| crystal | case | method | remark | E_ads − E_ads(clean surface), positive if weaker [eV] |
|---|---|---|---|---|
| MoO₂Br on O-precovered Mo(110) (10.7 O/nm²) | 1.12 nm² cell | rev-vdW-DF2 | this method missed its lab check on clean surfaces; the layer rearranges into a higher form than its reference, and a lower one may exist; an adsorbed state may be short-lived; the layer has a lower arrangement that the search missed | 1.66 |
| oxygen adatom on the (0001) face of ruthenium with a pre-existing C5H5 adlayer of 1.9 rings per nm² | 1.59 nm² cell | RPBE//rev-vdW-DF2 | the same calculation in rev-vdW-DF2 missed its lab check on clean surfaces; the clean surface's cell may differ in width | 0.12 |